First-principles data

Within DFT (PBE), the Nb3VC2(11-20) surface (P3m1) (d_slab = 7.7 Å) is found to have an electron work function of 3.39 eV. Within r2SCAN+rVV10, a sheet of alpha-AgF2 (Pbca) (1 layer) is found to have an electron work function of 7.41 eV. the D022 VNi3(100) surface (d_slab = 3.5 Å) was studied in DFT (PBEsol), where its electron work function equals 4.93 eV. Within HSE06+D3(BJ)-ATM, a (0001) film of WSi2 (about 9 Å thick) is found to have an electron work function of 4.17 eV. the RhCo(11-20) surface (P-6m2) (d_slab = 9.3 Å) was studied in DFT (PBEsol), where its electron work function equals 4.59 eV. Within DFT (PBEsol), a (10-10)-oriented film of Co (t ≈ 11 Å, outermost Co atoms replaced with Rh) is found to have an electron work function of 4.97 eV. The (100) surface of GaSb (I-4m2) (5.4 Å film) was studied in DFT (PBEsol), where its electron work function equals 4.42 eV. In the lab, GaSb (F-43m) shows a work function of 4 eV (single crystal, (100) face, p-type). Within r2SCAN+D3(BJ), the Li2AgCd(110) surface (F-43m) (d_slab = 11.4 Å) is found to have an electron work function of 3.72 eV.